Computed values

InGaZnO4 in a low-density amorphous state at 5.53 g/cm³, In atom (bonded to 5 O; 3.57 Å from the defect) at interstitial H (charge +1; as a hydroxyl; nearest metals Zn at 2.4 Å, Zn at 2.5 Å, Zn at 2.7 Å, In at 3.1 Å and Ga at 3.4 Å) by HSE06 on r2SCAN geometries (remark: such values missed their lab check, which had only other elements; a learned potential made the glass; includes a lasting rearrangement of the glass) => quadrupole coupling C_Q of ¹¹⁵In 201 MHz